DFT results

NiTaMo₄ (Cmmm) / EAM (force field) / bulk modulus 212 GPa
Sr2HfSe4 (I4/mmm), on the lattice of Ba2HfSe4 / HSEsol / calculated smallest direct gap 1.345 eV
TiNbNi₂Zn₂ (P3̄m1) / SevenNet-l3i5 (machine-learned potential) / elastic tensor component C44 35.93 GPa / Poisson's ratio (Hill) 0.372 / vL (polycrystal) 5.330 km/s / polycrystalline transverse sound velocity 2.404 km/s / elastic Debye temperature θD 334.9 K
Be3HgS4 (P-43m) / MS-PBEl / hole effective mass (harmonic mean over directions) 0.523 m_0
AgCo₄Ni₃ (P3m1), -1.5% biaxial strain in the (0001) plane / DFT (PBEsol) / cell volume per atom 11 Å^3/atom
Cr₂OSBr₂ (Pmmn), at 1 GPa / r2SCAN+rVV10 (remark: doubtful) / calculated Eg 0.9 eV
Rb₂PbBr₂I₂ (I4/mmm) / DFT (PBEsol) (remark: doubtful) / orientationally averaged electronic relative permittivity εr,∞ 4.214 / polarization-averaged long-wavelength refractive index 2.053
In₁₃C₂ (R3̄m) / DFT (PBEsol) (remark: without LO-TO splitting) / highest-frequency Γ mode without LO–TO splitting 626 cm⁻¹